DFT results

compound	symmetry	theory	lowest optical phonon at the zone centre (negative if imaginary) [cm⁻¹]
TaHf7	I4/mmm	HSE06	-91.30